## chalcopyrite ZnSiAs2 (I-42d), temperature: 300, grain: 20, mass of: Zn, mass: 24.3
Boltzmann equation in r²SCAN+rVV10, with Zn's mass set to 24.3 results
mean lattice thermal conductivity in grains of 20 nm at 300 K by the Boltzmann equation in r2SCAN, with one element's mass changed: 5.49 W/(m K)

## BeB2C2 (Pmmn, #59), temperature: 300, grain: 20, mass of: Be, mass: 40.0
Boltzmann equation in r²SCAN, with Be's mass set to 40 results
mean lattice thermal conductivity in grains of 20 nm at 300 K by the Boltzmann equation in r2SCAN, with one element's mass changed: 19.29 W/(m K)

## YAB (YAl3(BO3)4) (R32), temperature: 300, grain: 20, mass of: Al, mass: 69.7
Boltzmann equation in r²SCAN, with Al's mass set to 69.7 results
mean lattice thermal conductivity in grains of 20 nm at 300 K by the Boltzmann equation in r2SCAN, with one element's mass changed: 4.09 W/(m K)

## PtZnMgO4 (P4122, #91), temperature: 300, grain: 20, mass of: Pt, mass: 24.3
Boltzmann equation in r²SCAN, with Pt's mass set to 24.3 results
mean lattice thermal conductivity in grains of 20 nm at 300 K by the Boltzmann equation in r2SCAN, with one element's mass changed: 4.60 W/(m K)

## double perovskite lanthanum magnesium titanate, temperature: 300, grain: 20, mass of: La, mass: 40.0
Boltzmann equation in r²SCAN, with La's mass set to 40 results
mean lattice thermal conductivity in grains of 20 nm at 300 K by the Boltzmann equation in r2SCAN, with one element's mass changed: 2.98 W/(m K)

## MgZnO2 (Pna21), temperature: 300, grain: 20, mass of: Mg, mass: 65.4
Boltzmann equation in r²SCAN, with Mg's mass set to 65.4 results
mean lattice thermal conductivity in grains of 20 nm at 300 K by the Boltzmann equation in r2SCAN, with one element's mass changed: 9.84 W/(m K)

## zinc rhodate (Fd-3m, #227), temperature: 300, grain: 20, mass of: Rh, mass: 45.0
Boltzmann equation in r²SCAN, with Rh's mass set to 45 results
mean lattice thermal conductivity in grains of 20 nm at 300 K by the Boltzmann equation in r2SCAN, with one element's mass changed: 7.63 W/(m K)

## BeCd3S4 (I-42m, #121), temperature: 300, grain: 20, mass of: Be, mass: 112.4
Boltzmann equation in r²SCAN, with Be's mass set to 112.4 results
mean lattice thermal conductivity in grains of 20 nm at 300 K by the Boltzmann equation in r2SCAN, with one element's mass changed: 2.09 W/(m K)